compound & space group & system & method & lattice constant a [Å] & lattice constant b [Å] & lattice constant c [Å] & density [g/cm³] & mean distance to the nearest neighbour [Å] & shortest distance from Co to its first shell of neighbours [Å] \\
\hline
CoNiCu4Al4 & Cm, #8 & uniaxially strained by -1% along [001] & r2SCAN & 11.58 & 4.014 & 6.602 & 6.178 & 2.398 & 2.397 \\